First-principles data

RuCo (space group #123) | r²SCAN+rVV10 | density of states within about 0.2 eV of the Fermi level: 1.160 states/eV per atom | mean Fermi velocity: 4.407 10⁵ m/s | spin polarisation near the Fermi level: -20.61 %